diamond cubic Si in Fd-3m, Ge on Si's site next to interstitial F, charge +1, C1 but nearly Cs symmetry, local vibrational mode: the only one, an asymmetric Si-F-Si stretch by r²SCAN -> harmonic wavenumber 604 cm-1, harmonic wavenumber (64-site cell, one k-point) 625 cm-1